First-principles data

hexagonal YGaO3 (space group P63cm), temperature: 300
functional: Boltzmann equation in r²SCAN
κ_l,avg at T = 300 K (r²SCAN): 11.1 W/(m K)
smallest principal value of the lattice thermal conductivity tensor at 300 K from the Boltzmann transport equation with r²SCAN: 9.43 W/(m K)
max-to-min anisotropy ratio of the phonon thermal conductivity at 300 K from r²SCAN BTE calculations: 1.53
mean ratio of phonon line width to phonon frequency at 300 K (DFT-BTE, r2SCAN): 2.77 %
coherence fraction κ_C/(κ_P + κ_C) at 300 K from r2SCAN BTE calculations: 6.96 %